{"compound": "dimerized Ge(100)-(2×1) with one terminal Ge-H bond per dimer atom", "system": "etch step (*Ge)GeF3 → *GeF + GeF2(g) (GeF2 leaving; once the site has reacted with 2 HF), 1.28 nm² surface cell", "method": "r2SCAN+rVV10", "remark": "may include the relief of strain in an etched pit", "shift in the out-of-plane dipole per cell relative to the pre-step surface (positive toward vacuum, after reaction and loss of any volatile product) [e Å]": 0.29}
{"compound": "hydrogen-terminated Si(001)-2×1 surface", "system": "reaction Si(SiH3)4(g) + H* → Si(SiH3)3* + SiH4(g) (exchange with a surface group; the two bonds swap partners) at a surface Si atom, 2.36 nm² supercell", "method": "r2SCAN+rVV10", "Δμz per cell at the TS relative to the surface before reaction (z along the outward normal) [e Å]": -0.06, "net Hirshfeld charge on the reacting H centre at the saddle point [e]": -0.08, "difference in surface-normal dipole per cell, reacted surface without any gaseous product minus the step's starting surface (positive towards the vacuum) [e Å]": -0.01}
{"compound": "bare, siloxane-bridged (0001) surface of α-quartz SiO2", "system": "reaction SiH(NMe2)3 → SiH(NMe2)2* + NMe2* (dissociative adsorption), 1.44 nm² supercell", "method": "r2SCAN+rVV10", "remark": "another bond may react more easily; may be largely strain", "change in the cell's outward dipole with the products adsorbed, from the surface before the step [e Å]": 0.51}